Calculated properties

* URu₃C (space group No. 221), wavelength: 633, thickness: 10: DFT (PBEsol) mean absorption cross section per unit volume of a small sphere in water at wavelengths from 400 to 700 nm 8.6 μm² per μm³, mean absorption cross section per unit volume of a small sphere in water at wavelengths from 700 to 1350 nm 5.1 μm² per μm³, average interband ε_2 from 800 to 2500 nm 47.2
* ScZr₃Ni₂ (space group No. 42), wavelength: 633, thickness: 10: DFT (PBEsol) mean absorption cross section per unit volume of a small sphere in water at wavelengths from 400 to 700 nm 14.6 μm² per μm³, mean absorption cross section per unit volume of a small sphere in water at wavelengths from 700 to 1350 nm 3.6 μm² per μm³, average interband ε_2 from 800 to 2500 nm 63.7